[rVV10] SrAuIn2Ge in I4mm, uniaxial strain ε = -0.5% along [110]: average volume per atom = 26.2 Å³/atom
[SevenNet-l3i5 (machine-learned potential)] Ag2ZnSiTe4 in I-42m (remark: without LO-TO splitting): ω_max(Γ) = 318 cm-1
[WC] GaPO2S2 in P1: E_f = -1.26 eV per atom
[r2SCAN+SOC] V5WC3 in P3m1, in the Nb5WC3 lattice (remark: doubtful: a control may not isolate what it is meant to, or may not be quite as described): density of electronic states g(E) within roughly 0.2 eV on either side of the Fermi level = 0.690 states/eV per atom